First-principles data

* ZrFeCo4 (F-43m, cubic), -1.2% biaxial strain in the (001) plane: EAM (force field) energy relative to the unstrained structure 2.705 meV per atom, mean in-plane stress σ_∥ (positive = tensile) -2.926 GPa
* coesite (SiO2) (C2/c), -1.6% biaxial strain in the (010) plane: PET-MAD-S 1.6 (machine-learned potential) energy relative to the unstrained structure 4.269 meV per atom, mean in-plane stress σ_∥ (positive = tensile) -3.782 GPa
* Nb3AlN2 (P63/mmc), -3% biaxial strain in the (0001) plane, other dimensions held: SevenNet-0 (machine-learned potential) energy relative to the unstrained structure 28.85 meV per atom, mean in-plane stress σ_∥ (positive = tensile) -12.24 GPa
* monoclinic SrBiO3, +2.25% shear strain between [100] and [010]: PET-OMat-S (machine-learned potential) energy relative to the unstrained structure 1.499 meV per atom, shear stress τ 1.350 GPa
* Co5Cu (P2/m, monoclinic), -3% biaxial strain in the (010) plane: MEAM (force field) energy relative to the unstrained structure 21.66 meV per atom, mean in-plane stress σ_∥ (positive = tensile) -10.43 GPa
* MgTaCo4Ga2 (P4/mmm, tetragonal), +1.5% uniaxial strain along [110]: SevenNet-0 (machine-learned potential) energy relative to the unstrained structure 0.535 meV per atom, uniaxial stress σ (positive in tension) 0.858 GPa
* Mn4CoPtNi4 (P4/m, tetragonal), +1% biaxial strain in the (001) plane: CHGNet 0.3.0 (machine-learned potential) (remark: not the ground state) energy relative to the unstrained structure 0.253 meV per atom, mean in-plane stress σ_∥ (positive = tensile) 0.272 GPa
* ScAgSe2 (P-3m1), +2.25% biaxial strain in the (10-10) plane: DFT-PBEsol energy relative to the unstrained structure 7.086 meV per atom, mean in-plane stress σ_∥ (positive = tensile) 2.435 GPa
* ZnSe, +2.4% shear strain between [110] and [001]: WC energy relative to the unstrained structure 1.274 meV per atom, shear stress τ 0.790 GPa
* LaMn2GeSi (I4mm, tetragonal), +1.5% biaxial strain in the (001) plane, other dimensions held: MS-PBEl (remark: doubtful) energy relative to the unstrained structure 13.50 meV per atom, mean in-plane stress σ_∥ (positive = tensile) -5.633 GPa
* BaSrNb4O12 (P2/m), +1.2% biaxial strain in the (100) plane: DFT-PBEsol energy relative to the unstrained structure 2.017 meV per atom, mean in-plane stress σ_∥ (positive = tensile) 2.055 GPa
* ordered GaTe0.5Se0.5 (Ima2, orthorhombic), -1.5% biaxial strain in the (001) plane: DFT-PBEsol energy relative to the unstrained structure 2.714 meV per atom, mean in-plane stress σ_∥ (positive = tensile) -1.141 GPa
* PtLi7 (Fm-3m), +3% biaxial strain in the (001) plane: DFT-r2SCAN energy relative to the unstrained structure 1.504 meV per atom, mean in-plane stress σ_∥ (positive = tensile) 0.393 GPa
* Cu3Au-type Pd3Sn, +3% biaxial strain in the (111) plane: rSCAN energy relative to the unstrained structure 21.93 meV per atom, mean in-plane stress σ_∥ (positive = tensile) 6.790 GPa
* CaS2C2O6F6 (R-3, rhombohedral), -1.2% biaxial strain in the (0001) plane: r2SCAN+D3(BJ) (remark: doubtful: the pseudopotential, basis or grid may have caused an error) energy relative to the unstrained structure 0.717 meV per atom, mean in-plane stress σ_∥ (positive = tensile) -0.132 GPa
* C3H12AlN (R3m, rhombohedral), +3.6% biaxial strain in the (11-20) plane: r2SCAN+D3(BJ) energy relative to the unstrained structure 0.760 meV per atom, mean in-plane stress σ_∥ (positive = tensile) 0.332 GPa
* Cd3Hg2SSe4 (R3m, rhombohedral), -1% uniaxial strain along [0001]: MS-PBEl energy relative to the unstrained structure 0.665 meV per atom, uniaxial stress σ (positive in tension) -0.626 GPa
* SnBr2 (Pnma, orthorhombic), -3% uniaxial strain along [001]: r2SCAN+rVV10 energy relative to the unstrained structure 1.216 meV per atom, uniaxial stress σ (positive in tension) -0.426 GPa
* PbSn2Se3 (Immm), +2.25% biaxial strain in the (001) plane: r2SCAN+rVV10 energy relative to the unstrained structure 8.447 meV per atom, mean in-plane stress σ_∥ (positive = tensile) 2.062 GPa
* Cu2AuGaSe4 (I-42m), -2% biaxial strain in the (100) plane: DFT-PBEsol energy relative to the unstrained structure 1.520 meV per atom, mean in-plane stress σ_∥ (positive = tensile) -0.653 GPa
* ordered Si0.5Ge0.3Sn0.2 (Cm, monoclinic), +1.5% uniaxial strain along [001]: DFT-PBEsol energy relative to the unstrained structure 2.147 meV per atom, uniaxial stress σ (positive in tension) 2.034 GPa
* CeFeSi (P4/nmm, tetragonal), +1.5% biaxial strain in the (001) plane: PET-OMat-S (machine-learned potential) energy relative to the unstrained structure 4.494 meV per atom, mean in-plane stress σ_∥ (positive = tensile) 2.648 GPa
* Y5Cu4Ga (P4/mmm, tetragonal), +2.4% uniaxial strain along [001]: DFT-PBEsol (remark: doubtful) energy relative to the unstrained structure 3.746 meV per atom
* TaP (I41md, tetragonal), +1.6% uniaxial strain along [110], other dimensions held: HISS+SOC energy relative to the unstrained structure 6.199 meV per atom, uniaxial stress σ (positive in tension) 7.821 GPa
* ordered Cd0.125Zn0.875O (P3m1, trigonal), -2% biaxial strain in the (11-20) plane: MACE-MPA-0 (machine-learned potential) energy relative to the unstrained structure 5.235 meV per atom, mean in-plane stress σ_∥ (positive = tensile) -3.175 GPa
* La2Mo4O15 (P21/c), +1% biaxial strain in the (001) plane, other dimensions held: DFT-r2SCAN energy relative to the unstrained structure 1.151 meV per atom, mean in-plane stress σ_∥ (positive = tensile) 1.245 GPa
* ordered Sr0.25Ca1.75Ni (P1, triclinic), +4.5% biaxial strain in the (100) plane: MACE-MPA-0 (machine-learned potential) energy relative to the unstrained structure 13.37 meV per atom, mean in-plane stress σ_∥ (positive = tensile) 1.470 GPa
* CdHfF6 (P4/mmm, tetragonal), -1.5% biaxial strain in the (001) plane: DFT-r2SCAN energy relative to the unstrained structure 7.637 meV per atom, mean in-plane stress σ_∥ (positive = tensile) -3.822 GPa
* Pb4CdTe5 (I4/mmm, tetragonal), +1% biaxial strain in the (001) plane: DFT-r2SCAN energy relative to the unstrained structure 2.095 meV per atom, mean in-plane stress σ_∥ (positive = tensile) 1.022 GPa
* Hf2TiPd4P4 (Pm, monoclinic), -2.25% uniaxial strain along [001], other dimensions held: DFT-r2SCAN energy relative to the unstrained structure 8.054 meV per atom, uniaxial stress σ (positive in tension) -7.219 GPa
* Hf3NbO8 (Cmmm, orthorhombic), +2% uniaxial strain along [001]: DFT-r2SCAN energy relative to the unstrained structure 2.859 meV per atom, uniaxial stress σ (positive in tension) 4.504 GPa
* Ba2ScTaO6 (P4/mmm, tetragonal), -1.5% uniaxial strain along [001], other dimensions held: DFT (LDA) energy relative to the unstrained structure 3.343 meV per atom, uniaxial stress σ (positive in tension) -4.905 GPa